K₂MgBr₄ in I4/mmm, #139 by r²SCAN+rVV10 => shear modulus 10 GPa, Young's modulus 25 GPa
Mg3HgS4 in I-42m by r²SCAN+rVV10 => shear modulus 19 GPa, Young's modulus 51 GPa
Mn₃Al in I4/mmm, #139 by r²SCAN => shear modulus 71 GPa, Young's modulus 173 GPa
Cu2MgO3 in Pmmn by r²SCAN+U => shear modulus 70 GPa, Young's modulus 174 GPa
GeSe in Cmcm by r²SCAN+rVV10 => shear modulus 18 GPa, Young's modulus 46 GPa
CeAg₃Te₃ in R3̄, #148 by r²SCAN+rVV10 => shear modulus 14 GPa, Young's modulus 37 GPa
EuB2O4 in Pbcn by r²SCAN => shear modulus 38 GPa, Young's modulus 98 GPa
antiperovskite Yb3SnO in Pm-3m by r²SCAN+rVV10 => shear modulus 55 GPa, Young's modulus 132 GPa